Computed values

## low-density a-InGaZnO4 (ρ = 5.53 g/cm³), O atom (bonded to 1 In and 2 Ga; 3.08 Å from the defect) at interstitial H (charge +1; as a hydroxyl; nearest metals In at 2.6 Å, In at 2.6 Å, In at 2.7 Å, Ga at 2.8 Å and Ga at 2.8 Å)
LAK on r²SCAN geometries results
remark: such values missed their lab check; a learned potential made the glass; includes a lasting rearrangement of the glass
¹⁷O quadrupole coupling C_Q (eQV_zz/h): 5.14 MHz

## Al(N(CH3)2)Cl2 on the Al/Ir-terminated IrAl(110) surface
rev-vdW-DF2 results
remark: this method missed its lab check
adsorption energy (negative values indicate binding): -2.57 eV
formation energy relative to Al(s), CH4(g), NH3(g), HCl(g) and H2(g): -3.10 eV

## short-circuited Mo(110)/Hf0.5Zr0.5O2(001)/Mo(110) capacitor with a polar Pca2_1 film, t = 8 cation layers, ordered alloy, bcc Mo strained to film, monodomain, abrupt interfaces, P = 0 for cubic fluorite, +1/2 F per outermost cation at top interface, P up (toward top)
PBEsol with a finer k-mesh on r²SCAN+rVV10 geometries results
remark: the same calculation in HSE06 missed its lab check
electron Schottky barrier height with polarization pointing away from the interface: 1.43 eV
n-type SBH (polarization into the interface): 1.50 eV
hole SBH at the interface on the tail side of the polarization vector: 2.60 eV
hole SBH at the interface on the head side of the polarization vector: 2.53 eV

## CHCHCHCHC* → CHCHCHC* + CH* on the Si-terminated TiSi(210) surface (b < c < a)
RPBE//rev-vdW-DF2 results
remark: the barrier may be too low, as DFT didn't follow the whole path
E_TS − E_IS, with the adsorbed reactant as initial state: 1.28 eV

## polar dissociation of an isolated POCl3 molecule to PCl3⁺ and O⁻ by electron impact
B2GP-PLYP-D3(BJ)//ωB97X-D3(BJ) results
remark: not checked against measurements
thermochemical threshold at 0 K: 13.51 eV

## Al-rich planar antiphase boundary with habit plane (1 1 1) and shift vector 1/2[1 -1 1] in NiAl with the CsCl structure
DFT-PBEsol results
remark: not checked against measurements
APB energy, Al-rich limit (μ_Al of elemental Al): 0.336 J/m²

## amorphous Al2O3 with 7.2 OH/nm², reaction C6H4N3* + H2 → benzotriazole + H* at a full inhibitor layer of benzotriazole (bound by benzotriazole + OH* → C6H4N3* + H2O; 3.6 per nm²), at a gas pressure of 10 Pa, in a 1.11 nm² simulation cell
transition-state theory on r²SCAN+rVV10 results
remark: this method missed its lab check on layers' densities and losses; includes a surface proton's move; one patch of a glass that a learned potential made; other bonds change too; the loss may only thin the layer; the slab has a lower form
log10 of the net rate per site in s⁻¹ at 150 °C, ignoring competing reactions: -16.0
log10 of the net rate per site in s⁻¹ at 250 °C, ignoring competing reactions: -12.1
log10 of the net rate per site in s⁻¹ at 350 °C, ignoring competing reactions: -9.7
log10 of the net rate per site in s⁻¹ at 450 °C, ignoring competing reactions: -8.1

## Hf0.5Zr0.5O2 (polar orthorhombic Pca2₁) doped with La on 6.25% of the cation sublattice and charge-balanced by vacancies on 1.56% of O sites, (001) layer strained biaxially by -2%, random alloy modelled by a single Hf15Zr15La2O63 SQS, no domain walls, long axis as 1 and polarization direction as 3, fluorite taken as the nonpolar reference
r²SCAN+rVV10 results
remark: not checked against measurements
piezoelectric stress constant e31: -1.84 C/m2
piezoelectric stress constant e32: -3.04 C/m2
piezoelectric stress constant e15: 0.01 C/m2
piezoelectric stress constant e24: 0.82 C/m2

## organosilicate glass (SiCOH) with 25% of its bridges as Si-CH2-Si (Si32C16O48H32 model), one Ne atom
r²SCAN on r²SCAN+rVV10 geometries results
remark: not checked against measurements; the glass is a bond-switching model
median activation energy of permeability for 5 model cells (peak of the lowest-barrier path across the glass, gas-phase reference): 0.27 eV
median migration energy E_m of 5 model cells (deepest site to the peak of the lowest-barrier path across the glass): 0.33 eV

## gas-phase dissociative electron attachment e⁻ + InMe(SMe) → In(SMe)⁻ + CH3
B2GP-PLYP-D3(BJ)//ωB97X-D3(BJ) results
remark: not checked against measurements
thermochemical threshold at 0 K: 0.34 eV

## vacancy of Se beside a vacancy of Se across the layer in free-standing monolayer SnSe (puckered)
rev-vdW-DF2 results
remark: an unsure charge correction; such values missed their lab check
(0/2+) transition level above the valence band: 0.18 eV
(0/2+) transition level below the conduction band: 0.83 eV
absolute (+2/0) transition level (vacuum level = 0): -4.35 eV

## cyclo[C(CHCH3)CHCHCHCHCH] adsorbed on Mo(321)
r²SCAN+rVV10//rev-vdW-DF2 results
remark: the same calculation in rev-vdW-DF2 missed its lab check
energy of formation from CH4(g) and H2(g): 5.39 eV